Q: What does HSE06 give for ZnMn<sub>3</sub>O<sub>7</sub> in No. 173?
A: The calculated E<sub>g</sub> (direct) is 3.33 eV.

Task: estimate the HSE06 result for KSc<sub>2</sub>GaO<sub>5</sub> in No. 194.
Answer: calculated E<sub>g</sub> (direct) 5.13 eV

Q: What does HSE06 give for Zn<sub>2</sub>TiGeN<sub>4</sub> in No. 82?
A: The calculated E<sub>g</sub> (direct) is 4.28 eV, the theoretical density is 5.46 g/cm3 and the E<sub>compound</sub> − E<sub>competing</sub> phases is 30 meV atom⁻¹.

Task: estimate the r²SCAN+rVV10 result for Be<sub>6</sub>As<sub>2</sub>Se<sub>3</sub> in No. 119.
Answer: calculated E<sub>g</sub> (direct) 1.71 eV